[r2SCAN+rVV10] a free-standing (001) film of 6 cation layers cut from tetragonal (P42/nmc) ZrO2, indexed on a 3.6 × 3.6 × 5.2 Å cell, with 2 × (O replaced by NH) on each face per 26 Å² cell (remark: not checked against measurements): mean cation Bader charge in cation layer 1 (counted from the surface, mean of both faces) = 2.51 e, mean cation Bader charge in cation layer 2 (counted from the surface, mean of both faces) = 2.66 e, mean cation Bader charge in cation layer 3 (counted from the surface, mean of both faces) = 2.68 e
[r2SCAN+rVV10] free-standing (100) film of 6 cation layers cut from body-centred tetragonal (P42/mnm) ZnO, indexing cell: 5.5 × 5.5 × 3.3 Å, adsorbates: none (remark: not checked against measurements): mean cation Bader charge in cation layer 1 (counted from the surface, mean of both faces) = 1.25 e, mean cation Bader charge in cation layer 2 (counted from the surface, mean of both faces) = 1.27 e, mean cation Bader charge in cation layer 3 (counted from the surface, mean of both faces) = 1.27 e
[r2SCAN+rVV10] freestanding HfO2 membrane with (101) faces and 8 cation layers, derived from the polar oIII polymorph (Pca2_1), spontaneous polarization along c, positive termination gains 1 Cl⁻ and negative termination gains 1 H⁺, both per 36 Å² (remark: not checked against measurements): mean cation Bader charge in cation layer 1 (counted from the polarization's positive face) = 2.59 e, mean cation Bader charge in cation layer 2 (counted from the polarization's positive face) = 2.65 e, mean cation Bader charge in cation layer 3 (counted from the polarization's positive face) = 2.66 e, mean cation Bader charge in cation layer 4 (counted from the polarization's positive face) = 2.66 e, mean cation Bader charge in cation layer 5 (counted from the polarization's positive face) = 2.66 e, mean cation Bader charge in cation layer 6 (counted from the polarization's positive face) = 2.66 e
[r2SCAN+rVV10] a free-standing (011) film of 8 cation layers cut from polar orthorhombic (Pca21) Hf0.5Zr0.5O2, polar axis c, Hf and Zr in alternate planes, with 1 H2O taken up on each face per 37 Å² cell (remark: not checked against measurements; it may have no barrier to the lower form; only metastable): mean cation Bader charge in cation layer 1 (counted from the polarization's positive face) = 2.62 e, mean cation Bader charge in cation layer 2 (counted from the polarization's positive face) = 2.67 e, mean cation Bader charge in cation layer 3 (counted from the polarization's positive face) = 2.66 e, mean cation Bader charge in cation layer 4 (counted from the polarization's positive face) = 2.67 e, mean cation Bader charge in cation layer 5 (counted from the polarization's positive face) = 2.67 e, mean cation Bader charge in cation layer 6 (counted from the polarization's positive face) = 2.67 e
[r2SCAN+rVV10] a free-standing (11-20) film of 6 cation layers cut from α (corundum, R-3c) Al2O3, indexed on a 4.8 × 4.8 × 13.0 Å cell, with 1 H2O taken up on each face per 36 Å² cell (remark: not checked against measurements): mean cation Bader charge in cation layer 1 (counted from the surface, mean of both faces) = 2.51 e, mean cation Bader charge in cation layer 2 (counted from the surface, mean of both faces) = 2.52 e, mean cation Bader charge in cation layer 3 (counted from the surface, mean of both faces) = 2.52 e
[r2SCAN+rVV10] (10-10)-cut slab of B4 (wurtzite, P63mc) AlN with 7 cationic layers and vacuum on both sides, without adsorbed species (remark: not checked against measurements): mean cation Bader charge in cation layer 1 (counted from the surface, mean of both faces) = 2.38 e, mean cation Bader charge in cation layer 2 (counted from the surface, mean of both faces) = 2.41 e, mean cation Bader charge in cation layer 3 (counted from the surface, mean of both faces) = 2.42 e, mean cation Bader charge in cation layer 4 (counted from the surface, mean of both faces) = 2.42 e
[r2SCAN+rVV10] free-standing brookite TiO2(100) slab with 6 cation layers, nitrogen incorporated at both surfaces, 1 × (2 N replacing 3 O) per side in each 28 Å² surface cell, axes of the 9.2 × 5.4 × 5.1 Å cell (remark: not checked against measurements): mean cation Bader charge in cation layer 1 (counted from the surface, mean of both faces) = 2.10 e, mean cation Bader charge in cation layer 2 (counted from the surface, mean of both faces) = 2.27 e, mean cation Bader charge in cation layer 3 (counted from the surface, mean of both faces) = 2.34 e
[r2SCAN+rVV10] (10-10)-cut slab of B4 (wurtzite, P63mc) GaN with 6 cationic layers and vacuum on both sides, 2×1 slab, coverage of 3 HF per 33 Å² on each face (remark: not checked against measurements): mean cation Bader charge in cation layer 1 (counted from the surface, mean of both faces) = 1.70 e, mean cation Bader charge in cation layer 2 (counted from the surface, mean of both faces) = 1.62 e, mean cation Bader charge in cation layer 3 (counted from the surface, mean of both faces) = 1.62 e